Calculated properties

Task: estimate the r²SCAN result for PrMn₄Al₈ (space group I4/mmm).
Answer: electric field gradient Vzz at Mn -3.17 ×10²¹ V/m², electric field gradient asymmetry η at the manganese nucleus 0.56, magnitude of the Mn quadrupole coupling constant 25.3 MHz and highest pure quadrupole resonance frequency of manganese 7.19 MHz

Q: What does HSE give for copper(II) niobate (space group C2/m)?
A: The calculated band-gap energy is 3.56 eV.
When CuNb2O6 (phase not stated) is measured, the band gap is 1.9 eV (powder, p-type, solution combustion synthesis, calcined at 600 C).

Task: estimate the r²SCAN result for ZnBeS2 (space group P3m1).
Answer: energy above the ground-state hull 56 meV/atom, cohesive energy 3.84 eV per atom and calculated density 3.38 g cm⁻³

Task: estimate the r²SCAN result for ScPt₇P₂ (space group I4/mmm).
Answer: average Sc Bader charge 1.74 e, average Pt Bader charge -0.34 e and average P Bader charge 0.31 e